According to WC, wurtzite MnN has a magnetic moment per atom of 0.6 μB per atom.